Calculated properties

ScLuN2 (P4/mmm, tetragonal) by r²SCAN+rVV10 → magnetic moment per atom 0.00 Bohr magnetons per atom
TlMn2P2 (I4/mmm, tetragonal) by DFT (r2SCAN) → magnetic moment per atom 0.00 Bohr magnetons per atom
W3NbO8 (P1, triclinic) by DFT (r2SCAN) (remark: the magnetic order is undecided) → magnetic moment per atom 0.00 Bohr magnetons per atom
Ga2Si2O7 (C2/m, monoclinic) by DFT (r2SCAN) → magnetic moment per atom 0.00 Bohr magnetons per atom
molybdenum mononitride (R3m, rhombohedral) by DFT (r2SCAN) → magnetic moment per atom 0.00 Bohr magnetons per atom
NaSbBF7 (Pmn21, orthorhombic) by DFT (PBE) → magnetic moment per atom 0.00 Bohr magnetons per atom
Cr4O11As2 (P-1, triclinic) by r²SCAN+U → magnetic moment per atom 0.00 Bohr magnetons per atom
TmPd6Cu (Fm-3m) by DFT (r2SCAN) (remark: 4f moments left out) → magnetic moment per atom 0.00 Bohr magnetons per atom
Ni3ZnMg2O6 (P2/m, monoclinic) by DFT (r2SCAN) → magnetic moment per atom 0.00 Bohr magnetons per atom
Cu3OsHf4 (Im-3m, cubic) by DFT (PBE) → magnetic moment per atom 0.00 Bohr magnetons per atom
Chevrel-phase Mo6YS8 by DFT (r2SCAN) → magnetic moment per atom 0.00 Bohr magnetons per atom
ZnFe3 (Pm-3m, cubic) by DFT (PBE) → magnetic moment per atom 1.84 Bohr magnetons per atom
ruthenium monoboride (Cmcm, orthorhombic) by DFT (r2SCAN) → magnetic moment per atom 0.00 Bohr magnetons per atom
Fe2BrF5 (Amm2) by r²SCAN+U → magnetic moment per atom 0.00 Bohr magnetons per atom
Na2CdSi (P63/mmc) by DFT (r2SCAN) → magnetic moment per atom 0.00 Bohr magnetons per atom
NaMnF3 (Pnma) by r²SCAN+U → magnetic moment per atom 0.00 Bohr magnetons per atom
CsCl-type ReTi by DFT (PBE) → magnetic moment per atom 0.00 Bohr magnetons per atom
SnZnNa2O4 (Pc, monoclinic) by DFT (PBE) → magnetic moment per atom 0.00 Bohr magnetons per atom
KBaYF6 (F-43m) by DFT (r2SCAN) → magnetic moment per atom 0.00 Bohr magnetons per atom
Mn2RbHTe2 (P4/mmm, tetragonal) by r²SCAN+rVV10 → magnetic moment per atom 0.00 Bohr magnetons per atom
Zn2P2S6 (C2/m) by hybrid DFT (HSE06) → magnetic moment per atom 0.00 Bohr magnetons per atom
ReCrEuB6 (Imm2, orthorhombic) by DFT (PBE) → magnetic moment per atom 0.68 Bohr magnetons per atom
Ca(OH)Br·H2O (Pmm2, orthorhombic) by r²SCAN+D3 → magnetic moment per atom 0.00 Bohr magnetons per atom
Fe2PuSi2 (C2/m, monoclinic) by DFT (r2SCAN) → magnetic moment per atom 0.00 Bohr magnetons per atom
Fe5Pb2O9 (C2/m, monoclinic) by r²SCAN+U → magnetic moment per atom 0.00 Bohr magnetons per atom
Pd3O4 (Pm-3n) by DFT (PBE) → magnetic moment per atom 0.08 Bohr magnetons per atom
NiVSe2 (P2/c) by DFT (r2SCAN) → magnetic moment per atom 0.00 Bohr magnetons per atom
Th2NH3 (P-3m1) by DFT (r2SCAN) → magnetic moment per atom 0.00 Bohr magnetons per atom
magnesium sulfate (I-42m, tetragonal) by hybrid DFT (HSE06) → magnetic moment per atom 0.00 Bohr magnetons per atom
ZnLi2Ge3 (P3m1, trigonal) by DFT (r2SCAN) → magnetic moment per atom 0.00 Bohr magnetons per atom
MgFeSi2O6 (I4/m) by r²SCAN+U → magnetic moment per atom 0.00 Bohr magnetons per atom
ordered Ga0.25Al0.75N (P3m1, trigonal) by DFT (r2SCAN) → magnetic moment per atom 0.00 Bohr magnetons per atom